Calculated properties

Q: What does RPA@r2SCAN give for Ba2TiSnO6 [Fm-3m] (remark: doubtful: the cell and its end members may not have kept one structure)?
A: The ΔE_mix vs. Pm-3m BaSnO3 and Pm-3m BaTiO3 is -10.34 meV atom⁻¹.